TiNbCo4Al2 (space group Pmm2, #25) by GAM (remark: doubtful: the average over energy may be far from the value at the Fermi level itself, and can even change the other way) -> mean density of states in a window of roughly ±0.2 eV centred on E_F 1.020 states/eV per atom
B33 NiTi (space group Cmcm), -1% biaxial strain in the (001) plane by r²SCAN -> mean density of states in a window of roughly ±0.2 eV centred on E_F 0.490 states/eV per atom, Fermi-surface average of v_F 2.602 10⁵ m/s, energy relative to the unstrained structure 1.487 meV/atom, average of the two in-plane principal stresses (tension taken as positive) -1.986 GPa
HfCoCuSi2 (space group I-4m2, #119) by r²SCAN -> mean density of states in a window of roughly ±0.2 eV centred on E_F 0.637 states/eV per atom
RuNiCu2Al4 (space group Pmmm, #47) by GGA-PBEsol -> mean density of states in a window of roughly ±0.2 eV centred on E_F 0.347 states/eV per atom, Voigt–Reuss–Hill shear modulus 75.88 GPa, isotropic Young's modulus in the Voigt–Reuss–Hill (VRH) scheme 196.9 GPa, isotropic Poisson ratio (VRH) 0.297, longitudinal sound velocity v_l (polycrystalline) 6.374 km s⁻¹, aggregate shear-wave velocity V_S 3.423 km s⁻¹